First-principles data

| Formula | Space group | Method | Result |
|---|---|---|---|
| Cs5Br4F | No. 79 | r2SCAN+rVV10 | field gradient Vzz (Br) -1.62 ×10²¹ V/m²; field gradient's asymmetry (Br) 0.55; quadrupole coupling size (Br) 12.1 MHz; highest NQR line (Br) 6.35 MHz; field gradient Vzz (F) -0.033 ×10²¹ V/m²; field gradient's asymmetry (F) 0.00 |
| La3NiAu3 | Imm2 | r²SCAN | field gradient Vzz (Ni) 6.10 ×10²¹ V/m²; field gradient's asymmetry (Ni) 0.62; quadrupole coupling size (Ni) 23.9 MHz; highest NQR line (Ni) 12.7 MHz |
| Na2InGaO4 | No. 10 | r²SCAN | field gradient Vzz (In) 5.86 ×10²¹ V/m²; field gradient's asymmetry (In) 0.63; quadrupole coupling size (In) 109 MHz; highest NQR line (In) 17.6 MHz; field gradient Vzz (Ga) 2.80 ×10²¹ V/m²; field gradient's asymmetry (Ga) 0.56 |
| SrHf4Te8 | C2/m | r2SCAN+rVV10 | field gradient Vzz (Sr) -5.07 ×10²¹ V/m²; field gradient's asymmetry (Sr) 0.15; quadrupole coupling size (Sr) 37.4 MHz; highest NQR line (Sr) 6.22 MHz |
| SrRh2InSn | No. 129 | r²SCAN | field gradient Vzz (Sr) 1.74 ×10²¹ V/m²; field gradient's asymmetry (Sr) 0.00; quadrupole coupling size (Sr) 12.8 MHz; highest NQR line (Sr) 2.14 MHz; field gradient Vzz (In) -0.74 ×10²¹ V/m²; field gradient's asymmetry (In) 0.01 |
| Bi2(SO4)3 (dibismuth trisulfate) | No. 15 | r²SCAN | field gradient Vzz (Bi) -14.4 ×10²¹ V/m²; field gradient's asymmetry (Bi) 0.66; quadrupole coupling size (Bi) 147 MHz; highest NQR line (Bi) 23.7 MHz |
| Ba2MnHfTe5 | No. 36 | r2SCAN+rVV10 | field gradient Vzz (Mn) 3.51 ×10²¹ V/m²; field gradient's asymmetry (Mn) 0.58; quadrupole coupling size (Mn) 28.0 MHz; highest NQR line (Mn) 7.95 MHz; field gradient Vzz (Hf) -16.7 ×10²¹ V/m²; field gradient's asymmetry (Hf) 0.18 |
| LiMnPaO5 | No. 15 | r2SCAN+U | field gradient Vzz (Li) 0.073 ×10²¹ V/m²; field gradient's asymmetry (Li) 0.20; quadrupole coupling size (Li) 0.071 MHz; highest NQR line (Li) 0.035 MHz; field gradient Vzz (Mn) -1.92 ×10²¹ V/m²; field gradient's asymmetry (Mn) 0.32 |